First-principles data

With PBEsol, we obtain for Ga2GeLaPd (Imm2, orthorhombic) a formation enthalpy of -0.8 eV atom⁻¹.
With r2SCAN+SOC, we obtain for ordered Nb3Te0.5S0.5 (Pm-3, cubic) (superlattice with a 1 + 1 repeat) a DOS near EF (about ±0.4 eV) of 0.529 states/eV per atom.
With r²SCAN, we obtain for ordered Hf0.5Zr0.5NiSi2 (P4mm, tetragonal) a formation enthalpy of -0.6 eV atom⁻¹.
With PBEsol, we obtain for CdCoInNi (F-43m, cubic) (remark: not the ground state) a magnetic moment per atom of 0.2 μ_B/atom.